With GGA-PBEsol, we obtain for CuAu-I ordered InGaAs₂ in P4̄m2, No. 115 a cell parameter a of 4.148 angstrom, a lattice constant c of 5.903 angstrom, a crystal density of 5.468 g/cc, an avg. NN distance rNN of 2.513 angstrom and an average distance between In and its 4 nearest neighbours of 2.615 angstrom. With LDA, we obtain for a two-dimensional (2D) nanosheet of molybdenum(IV) telluride (bilayer, one layer rotated by 180°, Te at the hollow site) a computed band gap Eg of 1.1 eV. With GGA-PBEsol, we obtain for BAlSbAs in Pm (1 + 1 superlattice) a volume of 20 Å³ per atom. With PBE+D3(BJ), we obtain for a two-dimensional (2D) nanosheet of InGaSSe (bilayer, 0° twist, S at the hollow site) (remark: doubtful) an E_vac − E_CBM of 4.0 eV. With r²SCAN+D3(BJ), we obtain for a two-dimensional (2D) nanosheet of Bi₂SeTe₂ (bilayer, parallel stacking, Te over Te) a cell parameter a of 4.302 angstrom, an avg. NN distance rNN of 3.018 angstrom, a separation of the outermost nuclei along the surface normal of 17.62 angstrom and a distance between the centres of the two layers of 10.23 angstrom. With PBE+D3(BJ), we obtain for NbWS₄ in P6̄m2, No. 187 a crystal density of 6.229 g/cc, an avg. NN distance rNN of 2.435 angstrom, a cell parameter a of 3.225 angstrom, a lattice constant c of 11.99 angstrom and an average distance between S and its 3 nearest neighbours of 2.435 angstrom. With revPBE+D3, we obtain for a sheet of SnS2 (two layers, parallel, S over a deeper S) an interlayer binding energy Eb of the two sheets of 0.343 J m-2. With PET-OMAD-S (machine-learned potential), we obtain for Ga₂AlInAs₂Sb₂ in Pm, No. 6 (superlattice period 2 + 2) a volume of 27 Å³ per atom. Calculations on a two-dimensional (2D) nanosheet of cadmium(II) chloride (double layer, interlayer rotation 180°, Cl over a subsurface Cl site) with PBEsol+D3 yield an E_vac − E_CBM of 4.4 eV. Calculations on Hf₂S₂TeSe in P3m1, No. 156 (superlattice period 1 + 1) with PBE+D3(BJ) yield a crystal density of 7.268 g/cc, an avg. NN distance rNN of 2.612 angstrom, a cell parameter a of 3.684 angstrom, a lattice constant c of 12.20 angstrom, an average distance between Se and its 3 nearest neighbours of 2.673 angstrom and an average distance between Te and its 3 nearest neighbours of 2.881 angstrom. Calculations on a two-dimensional (2D) nanosheet of Bi₂Se₂Te (2L, θ = 180°, Se atop Se) with vdW-DF-cx yield a computed band gap Eg of 1.0 eV. With HSE, we obtain for a two-dimensional (2D) nanosheet of GeBrI (bilayer, parallel stacking, I over Ge) a computed Eg^dir of 2.986 eV. With WC, we obtain for HfTiC₂ in C2/m, No. 12 a volume of 11 Å³ per atom. With WC, we obtain for WGeSi in Cmmm (remark: doubtful: it includes the strain energy of another functional's geometry) a ΔEf of -0.2 eV/atom. With AM05, we obtain for NaAuO in Cmme, No. 67 a me* of 0.83 mₑ. Calculations on a two-dimensional (2D) nanosheet of BiSbSeTe₂ (2L, θ = 180°, Te atop Te) with HSE06@PBE (remark: doubtful) yield an IP of 5.5 eV.